IrCuAl4 (space group C2/m)
functional: PBEsol
bulk modulus: 143 GPa

Bi2S3 (space group R-3c)
functional: SOGGA
lowest optical phonon at the zone centre (negative if imaginary): 44.75 cm⁻¹

SrMgTl2Cl6 (space group R-3)
functional: LDA
volume: 26.4 Å³/atom

YCu3P (space group P4mm)
functional: PBEsol
resistivity times mean free path, ρλ (in the basal plane): 14.53 10⁻¹⁶ Ω m²
resistivity times mean free path, ρλ (along c): 15.55 10⁻¹⁶ Ω m²
Poisson's ratio (Hill average): 0.298
longitudinal speed of sound in a polycrystal: 5.497 km/s
transverse speed of sound in a polycrystal: 2.950 km/s
elastic Debye temperature: 398.9 K